First-principles data

[r2SCAN] Pb3SrNb2O9 (P-3m1, trigonal), fixed Ba3SrNb2O9 cell: calculated smallest direct gap = 2.970 eV